{"compound": "hydroxylated α-quartz SiO₂(0001) with 9.7 geminal Si–OH per nm²", "system": "band of the Si-O stretch of OH bonded to Si (2 modes per cell) at the reacting site before the step O-H* + HfCl4 → O-HfCl3* + HCl, 1.4 nm² cell", "method": "rev-vdW-DF2", "remark": "such values missed their lab check in r2SCAN+rVV10", "intensity-weighted centroid of the harmonic frequencies [1/cm]": 912}